formula, space group, theory, result
monoclinic AlKO6Ti2, C2/c, r2SCAN shifted to the HSE06 gap, static refractive index n(0) 1.81; high-frequency dielectric constant 3.28; real refractive index (589 nm) 1.85; Δn (long-wavelength limit) 0.058; refractive-index anisotropy at 589 nm 0.064; V_d 30
rhombohedral I6In2PuTl, R3, r2SCAN+rVV10 shifted to the HSE06 gap, static refractive index n(0) 2.16; high-frequency dielectric constant 4.67; real refractive index (589 nm) 2.35; Δn (long-wavelength limit) 0.064; refractive-index anisotropy at 589 nm 0.154; direct-transition absorption onset at α = 1 × 10⁴ cm⁻¹ 2.16 eV